First-principles data

With r2SCAN+rVV10//rev-vdW-DF2, we obtain for the reaction C₂H₂* + O* → CHC* + OH* on the Rh(111) surface (remark: not checked against measurements; the slab's lower magnetic state isn't used) a reaction energy (each species adsorbed separately) of 0.46 eV.